Computed values

r²SCAN+rVV10 gives a surface Ti atom (bonded to 6 Si, and to O of the adsorbate; 0.2 Å below the adsorbate-free surface's top heavy atom) beside reacted O2 (split into 2 × O (on Si and Ti)) on bare TiSi2 (001) substrate (C54 phase) (at a coverage of 0.64/nm²) (remark: the thin slab distorts; the surface is metastable, as it has a lower form; other products may be lower) a shortest bond length Ti-Si of 2.49 Å, a longest bond length Ti-Si of 2.74 Å and a bond length Ti-O (to the adsorbate) of 2.08 Å.